1. orthorhombic W3O8 in Pbam, #55: r2SCAN+U average volume per atom 13 Å^3/atom
2. Rb3HgI5 in I4/mcm: HSEsol calculated direct band gap 3.09 eV, volumetric mass density 4.63 g/cc
3. sodalite-type Ca4Al6O13: r2SCAN+U, scaled to measurement Mn²⁺ emission energy (r2SCAN+U) 2.58 eV
4. orthorhombic BaInP in Pnma, #62: r²SCAN formation energy per atom -0.8 eV atom⁻¹